DFT results

| compound | symmetry | experiment | functional | result |
|---|---|---|---|---|
| Li2PtSe2 | Cmc21 | - | DFT (r2SCAN) | electronic permittivity 8.46 |
| FLi2NSr | Cmcm, No. 63 | - | DFT (r2SCAN) | electronic permittivity 4.27 |
| CaPdTe | F-43m, No. 216 | - | DFT (r2SCAN) | electronic permittivity 11.00 |
| La3NOS2 | C2/m, No. 12 | - | DFT (r2SCAN) | electronic permittivity 5.59; lowest optical vibration at Γ 63 cm⁻¹; highest vibration at Γ, with the longitudinal shift 600 cm⁻¹ |
| LiInGe2Se4 | C2/m | - | DFT (r2SCAN) | electronic permittivity 14.63 |
| chalcopyrite-type GeP2Zn | - | electronic permittivity = 10.07 (chalcopyrite) | DFT (r2SCAN) | electronic permittivity 10.52 |
| MoO6TeZn | P21212, No. 18 | - | DFT (r2SCAN) | electronic permittivity 4.57 |
| SrIBr | Pbcm | - | DFT (r2SCAN) | electronic permittivity 3.62 |